Simulation summary

SnPbSSe in R3m | PBEsol | enthalpy of formation: -0.50 eV atom⁻¹
Sn2Zr2S3Se5 in P3m1, neutral antisite Sn on the Se sublattice (site 5 of 5), 36-atom supercell | r2SCAN+rVV10 | mean outward displacement of first-shell atoms from the defect site: 0.102 Å | largest displacement magnitude among host-lattice atoms: 0.102 Å
IrNiCuS4 in Imma, Al on the Ir site, on 1 of 4 sublattice sites | r2SCAN+SOC (remark: doubtful: it includes the strain energy of another functional's geometry) | substitutional energy: -1.77 eV
(001)-oriented Sn2Ni8Sb surface in Immm, 10.9 Å thin film | r2SCAN | density of electronic states g(E) within roughly 0.2 eV on either side of the Fermi level: 0.775 states/eV per atom
Ga3In3P2As4 in P1, neutral antisite In on the As sublattice (site 1 of 4), relative to the pure elements, supercell of 24 atoms | r2SCAN (remark: doubtful) | formation energy: 2.02 eV
Ga3BN2P2 in P3m1, neutral Ga vacancy (site 2 of 3), 32-atom supercell | r2SCAN (remark: doubtful: the result may have an error that comes from the set-up or the analysis) | mean outward displacement of first-shell atoms from the defect site: 0.069 Å
(010)-oriented NiPtGe2 surface in P21/m, 5.4 Å thin film | PET-OMat-S (machine-learned potential) | E_surf: 1.15 J/m^2
SrGeN2 in I-42d, neutral antisite Ge on the Sr sublattice, relative to the pure elements, supercell of 32 atoms | WC (remark: doubtful: it includes the strain energy of another functional's geometry) | formation energy: 4.09 eV